Calculated properties

Within PBE0-D3(BJ)//ωB97X-D3(BJ), gaseous AlMeI (name: iodo(methyl)aluminium) (remark: not checked against measurements) is found to have a VIE of 7.59 eV, a vertical electron affinity EA_v of 1.17 eV, an electron affinity E(optimized neutral) − E(optimized anion) of 1.67 eV and a vertical photodetachment energy of the anion of 2.02 eV.
RuO₄ on the (101̄5) surface of ruthenium precovered with 8.9 oxygen atoms per nm² (1.35 nm² cell) was studied in optB88-vdW//rev-vdW-DF2 (remark: the same calculation in rev-vdW-DF2 missed its lab check on clean surfaces; the layer rearranges into a higher form than its reference, and a lower one may exist; the search may have missed a lower arrangement of the layer), where its adsorption energy (negative values indicate binding) equals -3.78 eV.
Within r2SCAN-D4//ωB97X-D3(BJ), the gas-phase dissociation tBuBr → tBu + Br (parent molecule: tert-butyl bromide) (remark: not checked against measurements) is found to have a 0 K bond dissociation energy of 2.77 eV.
Within transition-state theory on HSE06-D3(BJ)//r2SCAN+rVV10 with a ωB97M-V cluster correction, the reaction F* + H* → HF(g) (recombinative desorption) at the two atoms of one dimer (Si-F and Si-H) on otherwise H-covered Si(001)-2×1 (2.36 nm² cell) (remark: r2SCAN+rVV10 missed its lab check on barriers; the products lie above the transition state; the saddle may be that of another motion) is found to have a log₁₀[k(400 °C)/s⁻¹] for the barrier-crossing step of -8.5, a log₁₀[k(600 °C)/s⁻¹] for the barrier-crossing step of -3.3, a log₁₀[k(800 °C)/s⁻¹] for the barrier-crossing step of 0.0 and a log₁₀[k(1000 °C)/s⁻¹] for the barrier-crossing step of 2.2.
Within HSE06 on r2SCAN geometries, Nb-doped InGaZnO₄ (R3m, 11.1% of Zn sites substituted, 1.4×10²¹ cm⁻³) (crystal with Ga and Zn in separate layers, periodic array of neutral dopants, at the undoped r2SCAN lattice, no spin-orbit coupling) (remark: this method missed its lab check; its carriers are neither clearly free nor bound) is found to have a calculated change in the gap between the host-like VBM and CBM on doping of 0.038 eV.
An inhibitor layer of butyltrihydroxysilane (bound by Si(nBu)(OH)3 + NH2* → SiC4H11O3* + NH3) on amorphous Si₃N₄ with surface densities of 4.3 NH₂ and 4.3 NH per nm² (1.16 nm² cell) was studied in HSE06-D3(BJ)//r2SCAN+rVV10 (remark: r2SCAN+rVV10 missed its lab check on layers' densities and losses; one patch of a glass that a learned potential made; the slab has a lower form), where its reaction energy per additional molecule on increasing the coverage from 0 to 0.9 nm⁻² equals -1.75 eV, its reaction energy per additional molecule on increasing the coverage from 0.9 to 1.7 nm⁻² equals -1.69 eV, its reaction energy per additional molecule on increasing the coverage from 1.7 to 2.6 nm⁻² equals -1.55 eV, its reaction energy per additional molecule on increasing the coverage from 2.6 to 3.4 nm⁻² equals -1.39 eV and its reaction energy per additional molecule on increasing the coverage from 3.4 to 4.3 nm⁻² equals -0.82 eV.
An O atom (neighbours Ga at 1.91 Å (which has 5 O), Ga at 1.94 Å (4 O), Zn at 2.04 Å (4 O), In at 2.14 Å (6 O)) in amorphous multicomponent oxide with In, Ga and Zn cations in a mole ratio of 1:2:1 (defect-free, quenched sample 4) was studied in LAK ΔSCF on r2SCAN geometries (remark: not checked against measurements; a learned potential made the glass), where its core-electron binding energy shift ΔCEBE of O 1s from the O mean in the defect-free film equals 0.73 eV.
Sc on In's site in ZnInGaO4 (space group R3m) was studied in DD-RSH-CAM (remark: less sure for a partly filled d or f shell; the carriers may be the host's own; a charge may not be stable; the host's gap may be too wide), where its E(2+/0) - E_VBM equals 1.12 eV and its E_CBM - E(2+/0) equals 3.35 eV.
The reaction H* + H* → H2(g) (recombinative desorption) at the two atoms of one dimer (Ge-H and Ge-H) on otherwise clean 2×1-reconstructed Ge(001) under an in-plane strain of −3.0% (2.41 nm² cell) was studied in rev-vdW-DF2//r2SCAN+rVV10 (remark: r2SCAN+rVV10 missed its lab check on barriers; a higher saddle may lie on the way; other bonds change too; the surface rearranged as it relaxed), where its activation energy barrier (Ea) equals 1.69 eV and its Eb,rev referenced to the adsorbed products equals 0.98 eV.
Al(CH₃)₃Cl(a) + MoO₂Cl(a) → Al(CH₃)₂Cl(a) + MoO₂(CH₃)Cl(a) on a Mo(110) surface was studied in harmonic transition-state theory on optB88-vdW//rev-vdW-DF2 (remark: the same calculation in rev-vdW-DF2 missed its lab check on barriers; only an estimate, as no saddle converged; further bonds break past the saddle), where its log10 of the backward rate constant in site⁻¹ s⁻¹ at 300 °C and unit coverages equals 2.4.
The reaction H* + H* → H2(g) (recombinative desorption) at an atom of a step's edge and a top atom bonded to it (C-H and Si-H) on H-covered 4H-SiC(0001) surface with steps one bilayer high (2.62 nm² cell) was studied in transition-state theory on ωB97M-V//r2SCAN+rVV10 (remark: r2SCAN+rVV10 missed its lab check on barriers), where its lg(k/s⁻¹) at 1100 °C equals 0.5, its lg(k/s⁻¹) at 1350 °C equals 2.6 and its lg(k/s⁻¹) at 1600 °C equals 4.1.
Within RPBE, a single Cu adatom on W(110) covered by one pseudomorphic Au layer (remark: not checked against measurements; the added element's arrangement is assumed) is found to have an activation energy for adatom hopping along the easiest direction of 0.263 eV and a surface exchange barrier of 0.399 eV.